LaNi4B in #191
functional: r2SCAN
formation energy per atom: -0.38 eV atom⁻¹

Zr3ON in #12
functional: r2SCAN
atomic volume: 14.4 Å³/atom